Calculated properties

* a free-standing (001) film of 6 cation layers cut from polar orthorhombic (Pca21) HfO2, polar axis c, 1×2 cell, with 2 × (OH⁻ added on the positive face and H⁺ added on the negative face), doped with 2 In for Hf and 1 O vacancy per 52 Å² cell, dopants in the outermost cation layer at the polarization's negative face: PBEsol on r2SCAN+rVV10 geometries (remark: not checked against measurements; sensitive to the arrangement of H) ΔE_vac(doped) − ΔE_vac(undoped) with ΔE_vac taken as positive minus negative polar face -0.11 eV